Calculated properties

4H-SiC in P6$_{3}$mc, Be replacing Si adjacent to Al replacing Si, 4H polytype, charge 0, spin 1/2, on the hexagonal site of Si and the quasi-cubic site of Si, about Cs symmetry, nucleus: C with 1 Be at 1.74 Å, 2 Si at 1.85 Å and 1 Al at 2.08 Å, 3.05 Å from the atom with the most spin; hybrid DFT (HSE06) (remark: the ground state is unsure; may be spin-contaminated; rough, as it's sensitive to the k-mesh); smallest-magnitude principal value of the ¹³C hyperfine tensor 18.0 MHz; ¹³C hyperfine tensor eigenvalue with the second-largest absolute value 19.8 MHz; largest-magnitude principal value of the ¹³C hyperfine tensor -55.6 MHz; core polarisation term of the ¹³C isotropic HFCC 22.0 MHz
diamond (C), substitutional Sn adjacent to substitutional Be, charge +1, spin 1/2, about Cs symmetry, nucleus: C with 3 C at 1.50 to 1.52 Å and 1 Sn at 2.00 Å, with the most spin, mean of 2 alike; hybrid DFT (HSE06); smallest-magnitude principal value of the ¹³C hyperfine tensor 8.37 MHz; ¹³C hyperfine tensor eigenvalue with the second-largest absolute value 8.64 MHz; largest-magnitude principal value of the ¹³C hyperfine tensor 78.5 MHz; core polarisation term of the ¹³C isotropic HFCC -27.5 MHz